Calculated properties

InAl₄ (I4/mmm, No. 139), neutral nitrogen interstitial defect (Nᵢ), 25-atom cell, In-rich by PET-MAD-S 1.6 (machine-learned potential) → formation energy -0.84 eV
YInGa2O6 (R3), neutral Y-on-In antisite, 40-atom cell, from the pure elements by PET-OMat-S+D3(BJ) (machine-learned potential) → formation energy -4.59 eV
Ga2AlPAs2 (Imm2), neutral P-on-As antisite, 30-atom cell, from the pure elements by r²SCAN (remark: doubtful: it includes the strain energy of another functional's geometry) → formation energy -0.13 eV
PbCdTe₂ (R3̄m, No. 166), neutral cadmium antisite on the tellurium site (Cd_Te), 28-atom cell, from the pure elements by r²SCAN → formation energy 2.05 eV
BaEuSi₄ (P3̄m1, No. 164), neutral barium vacancy (V_Ba), 24-atom cell, from the pure elements by SevenNet-l3i5 (machine-learned potential) → formation energy 1.55 eV
SnSi₄Ge₅ (Cm, No. 8), neutral tin antisite on the germanium site (Sn_Ge) (site 4 of 5), 30-atom cell, from the pure elements by LDA → formation energy 0.34 eV
ZnInAlO4 (R3m), neutral In-on-Al antisite, 49-atom cell, from the pure elements by GGA-PBE → formation energy 3.77 eV
Pb3SiGe2C6 (P31m), neutral Pb vacancy, 36-atom cell, from the pure elements by r²SCAN+rVV10 (remark: doubtful: it includes the strain energy of another functional's geometry) → formation energy 4.23 eV
RbAlSiO₄ (P6₃, No. 173), neutral rubidium vacancy (V_Rb), 42-atom cell, from the pure elements by PET-OMat-S (machine-learned potential) → formation energy 3.63 eV
Hf₃Zr₂N₅ (R3̄m, No. 166), neutral zirconium vacancy (V_Zr), 30-atom cell, from the pure elements by r²SCAN+SOC (remark: doubtful: it includes the strain energy of another functional's geometry) → formation energy 2.22 eV
Pb₂SnTiO₆ (R3m, No. 160), neutral tin antisite on the lead site (Sn_Pb) (site 1 of 2), 30-atom cell, from the pure elements by SevenNet-l3i5 (machine-learned potential) → formation energy 0.39 eV
orthorhombic KNbO₃, neutral hydrogen interstitial defect (Hᵢ), 30-atom cell, from the pure elements by GGA-PBEsol (remark: doubtful: it relaxed to a cell whose proportions differ from the given one's by over 8%) → formation energy 0.31 eV
alpha-ZrSi, neutral silicon vacancy (V_Si), 32-atom cell, Si-rich by r²SCAN (remark: doubtful: it includes the strain energy of another functional's geometry) → formation energy 2.90 eV
Au3Ag5 (P-6m2), neutral Ag vacancy (site 2 of 3), 24-atom cell, Ag-rich by GGA-PBEsol (remark: doubtful: it includes the strain energy of another functional's geometry) → formation energy 1.38 eV
HgZnS₂ (P6₃mc, No. 186), neutral sulfur vacancy (V_S) (next to 1 Hg and 3 Zn), 32-atom cell, from the pure elements by GGA-PBEsol → formation energy 2.22 eV
CsPbBr₃ (I4/mcm, No. 140), neutral bromine antisite on the lead site (Br_Pb), 30-atom cell, from the pure elements by GGA-PBE (remark: doubtful) → formation energy 3.65 eV